Simulation summary

Calculations on a (111) slab of alpha-wolfram (film thickness 21.1 Å) with AM05 (remark: doubtful: it includes the strain energy of another functional's geometry) yield a surface energy σ of 3.87 J m-2. Measurements on W (Im-3m) find a mean surface energy of 2.9 J/m². With r²SCAN+rVV10, we obtain for a (100) slab of Al2 In2 Sr1 (Imm2) (film thickness 9.4 Å) (remark: doubtful: it includes the strain energy of another functional's geometry) a surface energy σ of 0.81 J m-2. Calculations on the (010) surface of ScAlN2 (Pna21) (10.3 Å film) with HSE06 yield a valence band maximum below the vacuum level of 5.30 eV. With PBE, we obtain for a (010) slab of Hg1 Pb3 Se1 Te3 (Amm2) (film thickness 12.1 Å) an electron affinity (EA) of 3.56 eV.